DFT results

crystal; system; theory; remark; ruthenium solute magnetic moment [μ_B]
Ru-decorated Σ17 (410)[001] symmetric tilt GB in face-centred cubic Cu; substitutional at Cu site, 3.79 solute atoms/nm²; r²SCAN; the functionals differ on the solute's moment; 1.42